r2SCAN+rVV10 predicts that initially bare Si(111), with adatoms and rest atoms (2×2), after adsorbing 10.4 F per nm² (1.53 nm² cell) (remark: a rebuilt layer, which a real surface needn't reach) has a mean QTAIM (Bader) atomic charge of added F bonded to 1 Si of -0.86 e and a d(F-Si), mean for added F bonded to 1 Si of 1.593 Å. r2SCAN+rVV10 predicts that a rearranged surface-fluorinated m-HfO₂(-111) slab bearing F, with HF adsorbed at an areal density of 0.8 nm⁻² (1.31 nm² cell) (remark: a rebuilt layer, which a real surface needn't reach) has a mean QTAIM (Bader) atomic charge of added H bonded to 1 F of 0.77 e and a d(H-F), mean for added H bonded to 1 F of 0.999 Å. r2SCAN+rVV10 predicts that the clean ZrN(100) surface after uptake of 7.2 Cl atoms/nm² (0.84 nm² cell) has a mean QTAIM (Bader) atomic charge of added Cl bonded to 1 Zr of -0.62 e and a d(Cl-Zr), mean for added Cl bonded to 1 Zr of 2.373 Å. r2SCAN+rVV10 gives AlN(0001), with three F for every four top Al atoms, after replacing 3.0 N per nm² by 3 F each (1.00 nm² cell) (remark: a rebuilt layer, which a real surface needn't reach; the polar slab has an unscreened field) a mean net Bader charge on added F coordinated to 2 Al and lying more than 0.6 Å below at least one of them of -0.92 e and a mean F–Al bond distance for added F coordinated to 2 Al and lying more than 0.6 Å below at least one of them of 1.842 Å. r2SCAN+rVV10 predicts that Ge(111) bearing one H per top Ge atom, following adsorption of 1.6 HCl per nm² (1.25 nm² cell) (remark: a rebuilt layer, which a real surface needn't reach) has a mean QTAIM (Bader) atomic charge of added H bonded to 1 Cl of 0.33 e and a d(H-Cl), mean for added H bonded to 1 Cl of 1.297 Å.